Ga₃HfRh₄ (P4/mmm); HSEsol; density of states N(E) averaged over approximately EF ± 0.4 eV: 0.266 states/eV per atom
Co₃Ir₃MoW (P-6m2), neutral Co-site vacancy, supercell of 24 atoms; GGA-PBEsol; density of states N(E) averaged over approximately EF ± 0.4 eV: 0.791 states/eV per atom; spin polarisation near the Fermi level: -0.09 %; highest spin magnetic moment among all atomic sites: 0.509 Bohr magnetons
AgMgO₆Se₂ (C2/m), substitutional Sb on the Se site, site fraction 1/6; r2SCAN+D3(BJ) (remark: doubtful: the average over energy may be far from the value at the Fermi level itself, and can even change the other way); density of states N(E) averaged over approximately EF ± 0.4 eV: 0.290 states/eV per atom
CrRuPt4 (Amm2); r²SCAN (remark: doubtful); density of states N(E) averaged over approximately EF ± 0.4 eV: 0.987 states/eV per atom; spin polarisation near the Fermi level: 37.64 %; highest spin magnetic moment among all atomic sites: 3.198 Bohr magnetons; ΔH_mix relative to CrRu₅ (P-62m) and CrPt₅ (P-62m): -20.66 meV per atom
Pt₃V (P6₃/mmc), substitutional Au on the Pt site, site fraction 1/18; r²SCAN; density of states N(E) averaged over approximately EF ± 0.4 eV: 0.865 states/eV per atom; spin polarisation near the Fermi level: 45.55 %; total spin magnetic moment of the cell: 7.312 Bohr magnetons; highest spin magnetic moment among all atomic sites: 1.326 Bohr magnetons
Mo₂Ta₃ (I4/mmm), substitutional Pb on the Mo site, site fraction 1/10; r2SCAN+rVV10; density of states N(E) averaged over approximately EF ± 0.4 eV: 0.679 states/eV per atom
AlAu₂Sc₃Zn₃ (Cm); HISS+SOC; density of states N(E) averaged over approximately EF ± 0.4 eV: 0.334 states/eV per atom
In₅Rh₂ (C2/m), neutral In-site vacancy (14-fold site), supercell of 28 atoms; r²SCAN; density of states N(E) averaged over approximately EF ± 0.4 eV: 0.321 states/eV per atom
As₅Mo₄P₃ (Cm), substitutional Ge on the As site (site 3 of 5), site fraction 1/15; r2SCAN+rVV10; density of states N(E) averaged over approximately EF ± 0.4 eV: 0.306 states/eV per atom
Ag₅La (F-43m), neutral B interstitial, supercell of 24 atoms; GGA-PBEsol; density of states N(E) averaged over approximately EF ± 0.4 eV: 0.457 states/eV per atom
Hf6ZrTiN2 (Fm-3m); WC; density of states N(E) averaged over approximately EF ± 0.4 eV: 0.904 states/eV per atom
InMgNi (Pnma); GGA-PBEsol; density of states N(E) averaged over approximately EF ± 0.4 eV: 0.483 states/eV per atom; Voigt–Reuss–Hill shear modulus: 31.73 GPa; polycrystalline Young's modulus (Hill): 83.02 GPa; Poisson's ratio (Hill): 0.308; polycrystalline longitudinal sound velocity: 4.388 km s⁻¹; polycrystalline shear wave velocity: 2.311 km s⁻¹
HfGa2-type Al₂Ti; r2SCAN+SOC; density of states N(E) averaged over approximately EF ± 0.4 eV: 0.418 states/eV per atom
Al₂TaZn (P4/mmm), neutral Ta antisite on the Al site, supercell of 32 atoms; BEEF-vdW; density of states N(E) averaged over approximately EF ± 0.4 eV: 0.426 states/eV per atom
CuIrNiS₄ (Imma); vdW-DF-C09; density of states N(E) averaged over approximately EF ± 0.4 eV: 0.513 states/eV per atom
AsCuSe (Pnma), neutral Cu self-interstitial, supercell of 24 atoms; r2SCAN+SOC; density of states N(E) averaged over approximately EF ± 0.4 eV: 0.148 states/eV per atom
Al₃FeLa₃Si₂ (P31m), substitutional As on the Si site, site fraction 1/6; HSE; density of states N(E) averaged over approximately EF ± 0.4 eV: 0.319 states/eV per atom
CIn₂Ni₆ (P4/mmm); GGA-PBEsol; density of states N(E) averaged over approximately EF ± 0.4 eV: 0.640 states/eV per atom
InPt₉Ti₂ (P4/mmm), substitutional W on the Ti site, site fraction 1/4; GGA-PBEsol; density of states N(E) averaged over approximately EF ± 0.4 eV: 0.538 states/eV per atom
Sc6Sb2As3Te (C2/m), neutral Sb vacancy, 36-atom cell; HSE; density of states N(E) averaged over approximately EF ± 0.4 eV: 0.284 states/eV per atom
Sc2Pt9Ni (P4/mmm), Ti substituting for Sc, 1 in 4; GGA-PBEsol; density of states N(E) averaged over approximately EF ± 0.4 eV: 0.965 states/eV per atom
HfS₆VZr (R3), neutral Hf-site vacancy, supercell of 36 atoms; GGA-PBEsol (remark: doubtful: the average over energy may be far from the value at the Fermi level itself, and can even change the other way); density of states N(E) averaged over approximately EF ± 0.4 eV: 0.235 states/eV per atom
Ir₂MgMo (P4/mmm); r2SCAN+SOC; density of states N(E) averaged over approximately EF ± 0.4 eV: 0.565 states/eV per atom
As₃InPd₄Sr₂ (C222); OFR2; density of states N(E) averaged over approximately EF ± 0.4 eV: 0.539 states/eV per atom
CPd₃ (P6₃22); HSE; density of states N(E) averaged over approximately EF ± 0.4 eV: 0.303 states/eV per atom
C₂MoW (Imm2); HSE03; density of states N(E) averaged over approximately EF ± 0.4 eV: 0.150 states/eV per atom
Ti4CoCu3 (I4mm); HSE; density of states N(E) averaged over approximately EF ± 0.4 eV: 0.544 states/eV per atom
S₅Sc₅Se (P-1); HSE12s; density of states N(E) averaged over approximately EF ± 0.4 eV: 0.307 states/eV per atom
Fe₂Si (P-3m1); r²SCAN (remark: doubtful); density of states N(E) averaged over approximately EF ± 0.4 eV: 0.422 states/eV per atom; spin polarisation near the Fermi level: 39.41 %; highest spin magnetic moment among all atomic sites: 2.761 Bohr magnetons
HfMoN (P3m1), substitutional P on the N site, site fraction 1/9; optB88-vdW; density of states N(E) averaged over approximately EF ± 0.4 eV: 0.437 states/eV per atom
Ir₆STe₃ (R3); OFR2; density of states N(E) averaged over approximately EF ± 0.4 eV: 0.756 states/eV per atom
Cu₄RhTi (F-43m); optB88-vdW; density of states N(E) averaged over approximately EF ± 0.4 eV: 0.632 states/eV per atom